FeSi2 [Fm-3m], +1.2% biaxial strain in the (001) plane by MS2 -> density of states N(E) averaged over approximately EF ± 0.2 eV 0.896 states/eV per atom, average electron speed at the Fermi level 4.075 10⁵ m/s, elastic strain energy 0.686 meV/atom, average in-plane normal stress (+ tensile, − compressive) 1.425 GPa
Ir4Cu3 [R3] by r2SCAN+SOC -> density of states N(E) averaged over approximately EF ± 0.2 eV 0.892 states/eV per atom
tetragonal MgLaSn [I4/mmm, tetragonal] by HSE (remark: doubtful: the average over energy may be far from the value at the Fermi level itself, and can even change the other way) -> density of states N(E) averaged over approximately EF ± 0.2 eV 0.421 states/eV per atom
rhombohedral SrAgCu2 [R-3m, rhombohedral] by LDA+SOC -> density of states N(E) averaged over approximately EF ± 0.2 eV 0.397 states/eV per atom, average electron speed at the Fermi level 7.094 10⁵ m/s
hexagonal Ni3SbSn2 [P6/mmm, hexagonal] by HISS -> density of states N(E) averaged over approximately EF ± 0.2 eV 0.430 states/eV per atom
tetragonal Ta3In [P4/mmm, tetragonal], -1.2% isotropic strain within the (100) plane by MS2 -> density of states N(E) averaged over approximately EF ± 0.2 eV 0.565 states/eV per atom, average electron speed at the Fermi level 3.615 10⁵ m/s, elastic strain energy 4.077 meV/atom, average in-plane normal stress (+ tensile, − compressive) -2.747 GPa
MgO4 [P2/m] by DFT-LDA -> density of states N(E) averaged over approximately EF ± 0.2 eV 0.525 states/eV per atom
tetragonal YPdZnSi2 [I-4m2, tetragonal] by r2SCAN+SOC -> density of states N(E) averaged over approximately EF ± 0.2 eV 0.194 states/eV per atom
rhombohedral CaPd2Sb [R-3m, rhombohedral] by BEEF-vdW -> density of states N(E) averaged over approximately EF ± 0.2 eV 0.480 states/eV per atom, average electron speed at the Fermi level 5.679 10⁵ m/s
orthorhombic Zr3SiSe [Cmcm, orthorhombic], +0.8% isotropic strain within the (001) plane by GGA-PBEsol -> density of states N(E) averaged over approximately EF ± 0.2 eV 0.613 states/eV per atom, elastic strain energy 1.398 meV/atom, average in-plane normal stress (+ tensile, − compressive) 1.291 GPa
tetragonal LaCoBN [P4/nmm, tetragonal] by r²SCAN (remark: doubtful: the average over energy may be far from the value at the Fermi level itself, and can even change the other way) -> density of states N(E) averaged over approximately EF ± 0.2 eV 0.220 states/eV per atom
cubic Mg3ZrCu4 [Im-3m, cubic] by HISS+SOC -> density of states N(E) averaged over approximately EF ± 0.2 eV 0.602 states/eV per atom
cubic LiCo2Si [Fm-3m, cubic] by HISS -> density of states N(E) averaged over approximately EF ± 0.2 eV 0.220 states/eV per atom, average electron speed at the Fermi level 9.049 10⁵ m/s
orthorhombic ordered Ba0.5Sr0.5AuGaSn2 [Amm2, orthorhombic] by rMS-RPBEl (remark: doubtful) -> density of states N(E) averaged over approximately EF ± 0.2 eV 0.361 states/eV per atom
tetragonal Ca2Pb3Bi2O2 [P-4m2, tetragonal] by GGA-PBEsol -> density of states N(E) averaged over approximately EF ± 0.2 eV 0.081 states/eV per atom, polycrystalline shear modulus in the Voigt-Reuss-Hill approximation 19.31 GPa, polycrystalline Young's modulus (Hill) 51.71 GPa, elastic stiffness c11 91.96 GPa, elastic stiffness c12 53.99 GPa, elastic stiffness c13 38.44 GPa
hexagonal Ca3ZnAl3Cd2 [P-62m, hexagonal] by GGA-PBEsol -> density of states N(E) averaged over approximately EF ± 0.2 eV 0.411 states/eV per atom, polycrystalline shear modulus in the Voigt-Reuss-Hill approximation 35.10 GPa, polycrystalline Young's modulus (Hill) 85.51 GPa, elastic stiffness c11 84.48 GPa, elastic stiffness c12 32.40 GPa, elastic stiffness c13 31.23 GPa